[DFT (PBEsol)] Ge2Si (I41/amd, tetragonal), ε_biax = +2% in the (110) plane: volume = 22.3 Å³ per atom
[DFT (PBEsol)] ZnAgMg (P-6m2, hexagonal): volume = 17.0 Å³ per atom
[r²SCAN+D3(BJ)] ordered Cd0.25Zn0.75Se (R3m, rhombohedral), ε_biax = +1.2% in the (11-20) plane: energy relative to the unstrained cell = 2.429 meV/atom, mean in-plane stress, positive in tension = 1.354 GPa
[HSE06 hybrid DFT] Sn2Ir2Zn (P-3m1, trigonal): lowest optical phonon at the zone centre (negative if imaginary) = 78.41 cm⁻¹
[BLYP] Ca2H3Br (P-3m1, trigonal): formation energy = -1.10 eV per atom
[DFT-LDA] RbInBr6 (P1) (remark: doubtful): hole mass (harmonic mean over directions) = 2.381 m_e
[HSE06 hybrid DFT] MoTiN (Imma, orthorhombic): calculated band gap = 0.00 eV
[r2SCAN meta-GGA] MgSrSSe (R3m, rhombohedral): calculated smallest direct gap = 3.385 eV